{"formula": "amorphous Ga2O3", "case": "O atom (bonded to 3 Ga; 3.29 Å from the defect) at interstitial H (charge -1; as H on metal; nearest metals Ga at 1.6 Å, Ga at 1.8 Å, Ga at 3.3 Å, Ga at 3.3 Å and Ga at 3.4 Å)", "xc": "HSE06 on r2SCAN geometries", "remark": "such values missed their lab check; a learned potential made the glass; usually not the lowest form at this charge", "¹⁷O quadrupole coupling constant (C_Q) [MHz]": 4.47}
{"formula": "Si3N4/Al0.25Ga0.75N structure with polar interfaces", "case": "Al atom (bonded to 4 N at 1.87 to 1.93 Å; 2.0 Å from the defect's centre; 3.1 Å into the Al0.25Ga0.75N from the interface at the N face (000-1) of Al0.25Ga0.75N) at interstitial H (charge +1; 5.1 Å into the Al0.25Ga0.75N from the interface at the N face (000-1) of Al0.25Ga0.75N) in a stack", "xc": "r2SCAN ΔSCF on HSE06 geometries", "remark": "atoms' shifts narrowly missed their lab check; one small model of the interface; the frozen core made Al's shifts 12% off in test molecules", "Al 2p core-level shift relative to the same atom in the defect-free structure [eV]": 0.42}